## Hf2TiSiO8 (Cmm2)
GLLB-SC results
remark: doubtful
electron effective mass: 2.07 mₑ

## Pb2Hg2S3Te (Amm2)
DFT-PBEsol results
remark: doubtful: the gap is so narrow that the bands may be inverted
electron effective mass: 0.27 mₑ